DFT results

Compound  Space group  Functional  Formation energy from the elements [eV atom⁻¹]
nickel manganese fluoride (Ni2Mn3F10)  C2/m  r2SCAN+U  -2.67